Computed values

## Pb<sub>3</sub>Bi<sub>2</sub>Te<sub>6</sub> [R-3m, no. 166]
r²SCAN+rVV10 results
mean electron effective mass: 0.19 m_e

## SrCa<sub>2</sub>Cd<sub>3</sub>Se<sub>6</sub> [C2, no. 5]
DFT (PBEsol) results
remark: doubtful: the cell and its end members may not have kept one structure
energy of mixing from SrCa5Se6 and SrCd5Se6 in the C2/m structure: 24.36 meV/atom

## GdCuO2 [P63/mmc], -3% biaxial strain in the (0001) plane
MACE-MPA-0 (machine-learned potential) results
volume: 15.8 Å³/atom

## Cs<sub>2</sub>ZnCl<sub>3</sub>F<sub>2</sub> [Amm2, no. 38]
HSE03 results
volume: 28.3 Å³/atom

## Mg<sub>3</sub>Cd<sub>2</sub>ZnTe<sub>6</sub> [P3m1, no. 156]
DFT (PBEsol) results
elastic Debye temperature: 173.5 K

## HfTa<sub>2</sub>Nb<sub>3</sub>N<sub>6</sub> [P-6m2, no. 187]
r²SCAN+SOC results
formation energy: -1.36 eV/atom

## LaSc<sub>3</sub>O<sub>6</sub> [R3, no. 146]
vdW-DF-C09 results
remark: doubtful
hole mass (harmonic mean over directions): 2.190 m_e

## AlAsSiSe [P3m1, no. 156], +1% [11-20] uniaxial strain
PET-MAD-S 1.6+D3(BJ) (machine-learned potential) results
volume: 23.7 Å³/atom

## BaSrTiNbO<sub>6</sub> [F-43m, no. 216]
DFT (LDA) results
density of states within about 0.2 eV of the Fermi level: 0.208 states/eV per atom

## Li<sub>3</sub>IrO<sub>4</sub> [Cmmm, no. 65]
hybrid DFT (HSE06) results
remark: not the ground state
volume: 9.0 Å³/atom

## MgCdSSe [Pmm2], +0.8% biaxial strain in the (010) plane
DFT (PBEsol) results
energy relative to the unstrained cell: 0.718 meV/atom
mean in-plane stress, positive in tension: 0.657 GPa

## PdPt4Ag4 [I4/mmm]
DFT (PBEsol) results
formation energy: 0.02 eV/atom